Simulation summary

## Sr10Mg5W3Mo2O30 (I4/m)
DFT (r2SCAN) results
mean atoms-in-molecules (AIM) charge on Sr: 1.64 e
mean atoms-in-molecules (AIM) charge on Mg: 1.76 e
mean atoms-in-molecules (AIM) charge on W: 3.13 e
mean atoms-in-molecules (AIM) charge on Mo: 2.87 e
mean atoms-in-molecules (AIM) charge on O: -1.34 e

## tetragonal intermetallic AgSn$_{4}$ (No. 125)
DFT (r2SCAN) results
mean atoms-in-molecules (AIM) charge on Ag: -0.40 e
mean atoms-in-molecules (AIM) charge on Sn: 0.10 e

## monoclinic intermetallic YScNi (No. 12)
DFT (r2SCAN) results
mean atoms-in-molecules (AIM) charge on Y: 1.18 e
mean atoms-in-molecules (AIM) charge on Sc: 0.86 e
mean atoms-in-molecules (AIM) charge on Ni: -2.04 e

## cubic barium niobium vanadium oxide (Ba$_{4}$Nb$_{3}$VO$_{12}$) (No. 229)
r2SCAN+U results
mean atoms-in-molecules (AIM) charge on Ba: 1.58 e
mean atoms-in-molecules (AIM) charge on Nb: 2.66 e
mean atoms-in-molecules (AIM) charge on V: 1.71 e
mean atoms-in-molecules (AIM) charge on O: -1.33 e

## monoclinic Sr$_{3}$AsN (No. 11)
r2SCAN+rVV10 results
mean atoms-in-molecules (AIM) charge on Sr: 1.38 e
mean atoms-in-molecules (AIM) charge on As: -2.10 e
mean atoms-in-molecules (AIM) charge on N: -2.03 e

## trigonal rubidium thallium nickel chloride (RbTlNiCl$_{6}$) (No. 149)
r2SCAN+U+rVV10 results
mean atoms-in-molecules (AIM) charge on Rb: 0.89 e
mean atoms-in-molecules (AIM) charge on Tl: 1.40 e
mean atoms-in-molecules (AIM) charge on Ni: 1.19 e
mean atoms-in-molecules (AIM) charge on Cl: -0.58 e

## orthorhombic lanthanum gold antimonide (La$_{2}$AuSb) (No. 63)
r2SCAN+rVV10 results
mean atoms-in-molecules (AIM) charge on La: 1.52 e
mean atoms-in-molecules (AIM) charge on Au: -1.43 e
mean atoms-in-molecules (AIM) charge on Sb: -1.61 e

## monoclinic titanium aluminum germanide (Ti$_{8}$AlGe$_{2}$) (No. 12)
DFT (r2SCAN) results
mean atoms-in-molecules (AIM) charge on Ti: 0.60 e
mean atoms-in-molecules (AIM) charge on Al: -1.10 e
mean atoms-in-molecules (AIM) charge on Ge: -1.84 e

## tetragonal lithium beryllium iodide (Li$_{2}$BeI$_{4}$) (No. 121)
r2SCAN+rVV10 results
mean atoms-in-molecules (AIM) charge on Li: 0.89 e
mean atoms-in-molecules (AIM) charge on Be: 1.62 e
mean atoms-in-molecules (AIM) charge on I: -0.85 e

## monoclinic intermetallic Cs$_{2}$TlBi (No. 11)
r2SCAN+rVV10 results
mean atoms-in-molecules (AIM) charge on Cs: 0.67 e
mean atoms-in-molecules (AIM) charge on Tl: -0.27 e
mean atoms-in-molecules (AIM) charge on Bi: -1.08 e

## Sc2Ir5GeSi2 (P4/mbm)
DFT (r2SCAN) results
mean atoms-in-molecules (AIM) charge on Sc: 1.71 e
mean atoms-in-molecules (AIM) charge on Ir: -1.29 e
mean atoms-in-molecules (AIM) charge on Ge: 0.43 e
mean atoms-in-molecules (AIM) charge on Si: 1.30 e

## hexagonal HfAsH (No. 187)
DFT (r2SCAN) results
mean atoms-in-molecules (AIM) charge on Hf: 1.88 e
mean atoms-in-molecules (AIM) charge on As: -1.31 e
mean atoms-in-molecules (AIM) charge on H: -0.56 e

## MgCo4(P2O7)4 (P1)
r2SCAN+U results
mean atoms-in-molecules (AIM) charge on Mg: 1.79 e
mean atoms-in-molecules (AIM) charge on Co: 1.88 e
mean atoms-in-molecules (AIM) charge on P: 3.88 e
mean atoms-in-molecules (AIM) charge on O: -1.44 e

## rhombohedral AlFr$_{2}$Te$_{3}$O$_{12}$ (No. 166)
DFT (r2SCAN) results
mean atoms-in-molecules (AIM) charge on Fr: 0.92 e
mean atoms-in-molecules (AIM) charge on Al: 2.62 e
mean atoms-in-molecules (AIM) charge on Te: 3.49 e
mean atoms-in-molecules (AIM) charge on O: -1.25 e

## tetragonal intermetallic HfTiAg (No. 129)
DFT (r2SCAN) results
mean atoms-in-molecules (AIM) charge on Hf: 0.47 e
mean atoms-in-molecules (AIM) charge on Ti: 0.42 e
mean atoms-in-molecules (AIM) charge on Ag: -0.89 e

## tetragonal lanthanum iridium zinc antimonide (La$_{2}$Ir$_{4}$ZnSb$_{3}$) (No. 115)
DFT (r2SCAN) results
mean atoms-in-molecules (AIM) charge on La: 1.62 e
mean atoms-in-molecules (AIM) charge on Ir: -1.13 e
mean atoms-in-molecules (AIM) charge on Zn: 0.35 e
mean atoms-in-molecules (AIM) charge on Sb: 0.31 e

## hexagonal intermetallic TaPtGa (No. 194)
DFT (r2SCAN) results
mean atoms-in-molecules (AIM) charge on Ta: 1.25 e
mean atoms-in-molecules (AIM) charge on Pt: -1.52 e
mean atoms-in-molecules (AIM) charge on Ga: 0.27 e

## orthorhombic intermetallic Pd$_{6}$PtIn$_{2}$ (No. 69)
DFT (r2SCAN) results
mean atoms-in-molecules (AIM) charge on Pd: -0.20 e
mean atoms-in-molecules (AIM) charge on Pt: -0.54 e
mean atoms-in-molecules (AIM) charge on In: 0.86 e

## In12Ga6Ge (R-3)
DFT (r2SCAN) results
mean atoms-in-molecules (AIM) charge on In: 0.08 e
mean atoms-in-molecules (AIM) charge on Ga: -0.10 e
mean atoms-in-molecules (AIM) charge on Ge: -0.35 e

## La4ThP5 (I4/m)
r2SCAN+rVV10 results
mean atoms-in-molecules (AIM) charge on La: 1.68 e
mean atoms-in-molecules (AIM) charge on Th: 2.04 e
mean atoms-in-molecules (AIM) charge on P: -1.75 e

## monoclinic intermetallic NiBi$_{2}$ (No. 12)
DFT (r2SCAN) results
mean atoms-in-molecules (AIM) charge on Ni: -0.28 e
mean atoms-in-molecules (AIM) charge on Bi: 0.14 e

## TaTe4I (P-1)
r2SCAN+rVV10 results
mean atoms-in-molecules (AIM) charge on Ta: 1.34 e
mean atoms-in-molecules (AIM) charge on Te: -0.23 e
mean atoms-in-molecules (AIM) charge on I: -0.41 e

## La8RhAg2 (C2/m)
DFT (r2SCAN) results
mean atoms-in-molecules (AIM) charge on La: 0.71 e
mean atoms-in-molecules (AIM) charge on Rh: -2.20 e
mean atoms-in-molecules (AIM) charge on Ag: -1.75 e

## tetragonal HfLa$_{2}$N$_{2}$Se$_{2}$ (No. 139)
DFT (r2SCAN) results
mean atoms-in-molecules (AIM) charge on La: 1.89 e
mean atoms-in-molecules (AIM) charge on Hf: 2.31 e
mean atoms-in-molecules (AIM) charge on N: -1.79 e
mean atoms-in-molecules (AIM) charge on Se: -1.25 e